At the SevenNet-l3i5 (machine-learned potential) level, the (0001) surface of PtPd3Cu3 (R-3) (8.7 Å film) shows a surface energy σ of 1.2 J m-2.